With PBE0-D3(BJ)//ωB97X-D3(BJ), we obtain for gaseous SiCl4(NHMe2) (name: tetrachloro(dimethylamine)silicon) (remark: not checked against measurements) an IP_vert of 9.98 eV, an adiabatic IP (cation fragments into a weakly bound complex) of 7.85 eV, an adiabatic electron affinity (EA_a) of 0.86 eV and an anion VDE of 2.28 eV. Calculations on gaseous HfCl2I (name: dichloroiodohafnium) with B2GP-PLYP-D3(BJ)//ωB97X-D3(BJ) (remark: not checked against measurements) yield an IP_vert of 7.73 eV, an adiabatic IP of 7.54 eV and an adiabatic electron affinity (EA_a) of 1.35 eV.